With PET-MAD-S 1.6 (machine-learned potential), we obtain for HgGa₄P₄Se (R3m) (biaxially strained by +1.5% in the (0001) plane) an E_strained − E_unstrained of 4.524 meV/atom and an average in-plane stress (tensile positive) of 2.193 GPa.
With DFT-HSE06, we obtain for AgLaCu (P4/nmm) (lattice parameters set to MgLaCu values) a computed bandgap of 0.0 eV.
With SCAN+rVV10, we obtain for BeMg₃Te₄ (Cm) (uniaxial strain ∥ [010]: -1.5%) an E_strained − E_unstrained of 1.049 meV/atom and a σ (uniaxial, tension positive) of -0.737 GPa.
With DFT-HSE06, we obtain for CsZnCuSe₂ (Cmme) a computed smallest valence-to-conduction band gap at the same k-point of 3.215 eV.
With GW (G₀W₀@r2SCAN), we obtain for LiCa₂PSe (P4/mmm) a computed smallest valence-to-conduction band gap at the same k-point of 2.564 eV.
Calculations on Ti₃SiC (Pm3̄m) (lattice parameters set to Ti₃GaC values) with DFT-PBEsol yield a frequency of the lowest Γ-point optical mode (negative values denote imaginary frequencies) of 131.1 1/cm.
With HSE12s, we obtain for Rh2ZnGa (P4/mmm) a frequency of the lowest Γ-point optical mode (negative values denote imaginary frequencies) of 134.5 1/cm.
Calculations on RbAlBr3Cl3 (P1) with r2SCAN+D3(BJ)-ATM yield an orientationally averaged electronic relative permittivity εr,∞ of 2.710 and a static refractive index n(0) averaged over directions of 1.646.